Calculated properties

scalar-relativistic LDA predicts that an isolated neutral Pd–In atom pair (lowest electronic state found, head-on collision, by centre-of-mass energy) (remark: not checked against measurements) has a r_min at 1 eV of 1.883 Å, a r_min at 3 eV of 1.814 Å, a r_min at 10 eV of 1.664 Å, a r_min at 30 eV of 1.467 Å, a r_min at 100 eV of 1.208 Å and a r_min at 300 eV of 0.955 Å.

r2SCAN with half a core hole gives an O atom (neighbours Zn at 1.85 Å (which has 3 O), Zn at 1.90 Å (4 O), Zn at 1.94 Å (4 O); 2.81 Å from the defect) at an O vacancy (charge 0; the missing O was bonded to 1 In, 1 Ga and 1 Zn; nearest metals Ga at 1.7 Å, In at 1.8 Å, Zn at 2.5 Å, Zn at 3.3 Å and Zn at 3.5 Å) in amorphous In-Ga-Zn-O (In:Ga:Zn = 1:3:6) (remark: such values missed their lab check; a learned potential made the glass) an O K-edge XANES onset shift (same atom, with defect minus without) of -0.44 eV and an O K-edge XAS centroid shift vs. the same atom in the defect-free structure of -0.14 eV.

r2SCAN+rVV10 gives the reaction H2 → H* + H* (dissociative adsorption) on bare amorphous InGaZnO4 (1.16 nm² cell) (remark: a product with both H on O may be much lower; one patch of a glass that a learned potential made) a computed thin-slab band gap including surface states with the products adsorbed of 1.92 eV.

ωB97M-V//ωB97X-D3(BJ) gives the gas-phase reaction MoCl2(NH2)⁻ → MoCl2 + NH2⁻ (remark: not checked against measurements) a ΔE of dissociation at 0 K of 4.52 eV.